m-zirconium dioxide, F at an interstitial site adjacent to H at an interstitial site (F_i–H_i), charge +1, spin 1/2, about C1 symmetry, nucleus: H with 1 O at 0.97 Å and 1 Zr at 2.42 Å, part of the defect, 4.41 Å from the atom with the most spin | HSE06 hybrid DFT | principal ¹H hyperfine value (smallest in size) -0.66 MHz | principal ¹H hyperfine value (middle in size) -0.82 MHz | principal ¹H hyperfine value (largest in size) 1.73 MHz
4H-silicon carbide, Al on the Si site adjacent to H at an interstitial site (Al_Si–H_i), 4H polytype, charge -1, spin 1/2, on the quasi-cubic site of Si, about Cs symmetry, nucleus: H with 3 Si at 1.94 to 2.02 Å and 3 C at 2.06 to 2.12 Å, part of the defect and with the most spin | HSE06 hybrid DFT (remark: this charge is never the stable one) | principal ¹H hyperfine value (smallest in size) 1033 MHz | principal ¹H hyperfine value (middle in size) 1034 MHz | principal ¹H hyperfine value (largest in size) 1036 MHz
alpha-quartz GeO2 (P3121), vacancy of O next to interstitial H, charge 0, spin 1/2, about C1 symmetry, nucleus: H with 1 O at 0.98 Å, part of the defect, 3.39 Å from the atom with the most spin | HSE06 hybrid DFT (remark: this charge is never the stable one) | principal ¹H hyperfine value (smallest in size) -1.09 MHz | principal ¹H hyperfine value (middle in size) 1.86 MHz | principal ¹H hyperfine value (largest in size) -4.58 MHz
wurtzite AlN (P63mc), interstitial H next to interstitial N, charge +1, spin 1/2, about C1 symmetry, nucleus: H with 1 N at 1.03 Å, part of the defect, 1.92 Å from the atom with the most spin | HSE06 hybrid DFT | principal ¹H hyperfine value (smallest in size) 2.64 MHz | principal ¹H hyperfine value (middle in size) -20.0 MHz | principal ¹H hyperfine value (largest in size) -27.9 MHz
alpha-quartz silica, Ge on the Si site adjacent to H at an interstitial site (Ge_Si–H_i), charge 0, spin 1/2, about C1 symmetry, nucleus: H with 1 O at 0.97 Å, part of the defect, 2.79 Å from the atom with the most spin | HSE06 hybrid DFT (remark: this charge is never the stable one) | principal ¹H hyperfine value (smallest in size) -0.80 MHz | principal ¹H hyperfine value (middle in size) -2.25 MHz | principal ¹H hyperfine value (largest in size) 3.40 MHz
B1 magnesium oxide, missing Mg atom adjacent to H at an interstitial site (v_Mg–H_i), charge 0, spin 1/2, about C4v symmetry, nucleus: H with 1 O at 0.98 Å, part of the defect, 3.13 Å from the atom with the most spin | HSE06 hybrid DFT (remark: HSE06, which gave the structure, may spread the hole too far) | principal ¹H hyperfine value (smallest in size) -2.03 MHz | principal ¹H hyperfine value (middle in size) -2.03 MHz | principal ¹H hyperfine value (largest in size) 4.20 MHz
diamond (carbon), C vacancy adjacent to H at an interstitial site (v_C–H_i), charge -1, spin 1, about C3v symmetry, nucleus: H with 1 C at 1.07 Å, part of the defect, 1.95 Å from the atom with the most spin | HSE06 hybrid DFT | principal ¹H hyperfine value (smallest in size) -0.46 MHz | principal ¹H hyperfine value (middle in size) 1.57 MHz | principal ¹H hyperfine value (largest in size) 1.57 MHz
diamond cubic silicon, substitutional Pd dopant adjacent to H at an interstitial site (Pd_Si–H_i), charge 0, spin 1/2, about C1 symmetry, nucleus: H with 1 Pd at 1.66 Å and 1 Si at 1.70 Å, part of the defect, 2.57 Å from the atom with the most spin | HSE06 hybrid DFT | principal ¹H hyperfine value (smallest in size) -13.6 MHz | principal ¹H hyperfine value (middle in size) -18.8 MHz | principal ¹H hyperfine value (largest in size) -25.0 MHz
zinc-blende Si0.5Ge0.5, missing Si atom adjacent to H at an interstitial site (v_Si–H_i), an ordered alloy, charge -2, spin 1/2, about Cs symmetry, nucleus: H with 1 Ge at 1.54 Å, part of the defect, 2.69 Å from the atom with the most spin | HSE06 hybrid DFT | principal ¹H hyperfine value (smallest in size) 0.75 MHz | principal ¹H hyperfine value (middle in size) 1.10 MHz | principal ¹H hyperfine value (largest in size) -4.51 MHz
monoclinic hafnia (No. 14), Ti on the Hf site adjacent to H at an interstitial site (Ti_Hf–H_i), charge 0, spin 1/2, about C1 symmetry, nucleus: H with 1 O at 0.99 Å and 1 Ti at 2.20 Å, part of the defect, 2.2 Å from the atom with the most spin | HSE06 hybrid DFT | principal ¹H hyperfine value (smallest in size) -1.82 MHz | principal ¹H hyperfine value (middle in size) -2.55 MHz | principal ¹H hyperfine value (largest in size) 20.3 MHz
alpha-aluminum oxide, F on the O site adjacent to H at an interstitial site (F_O–H_i), charge -1, spin 1/2, about C1 symmetry, nucleus: H with 1 Al at 1.58 Å, part of the defect, 2.17 Å from the atom with the most spin | HSE06 hybrid DFT (remark: this charge is never the stable one) | principal ¹H hyperfine value (smallest in size) 33.3 MHz | principal ¹H hyperfine value (middle in size) 37.6 MHz | principal ¹H hyperfine value (largest in size) 78.4 MHz
beta-Si3N4 (P63/m), Si on N's site next to interstitial H, charge +1, spin 1/2, on the N site with 3 Si at a mean 1.74 Å, about Cs symmetry, nucleus: H with 1 Si at 1.47 Å, part of the defect, 1.47 Å from the atom with the most spin | HSE06 hybrid DFT (remark: this charge is never the stable one) | principal ¹H hyperfine value (smallest in size) -7.19 MHz | principal ¹H hyperfine value (middle in size) -16.3 MHz | principal ¹H hyperfine value (largest in size) -20.8 MHz
Si2N2O (disilicon dinitride oxide) (No. 36), antisite O on the N sublattice adjacent to H at an interstitial site (O_N–H_i), charge +1, spin 1/2, about C1 symmetry, nucleus: H with 2 O at 2.34 to 2.42 Å and 2 N at 2.52 to 2.53 Å, part of the defect and with the most spin | HSE06 hybrid DFT (remark: this charge is never the stable one) | principal ¹H hyperfine value (smallest in size) 1416 MHz | principal ¹H hyperfine value (middle in size) 1418 MHz | principal ¹H hyperfine value (largest in size) 1421 MHz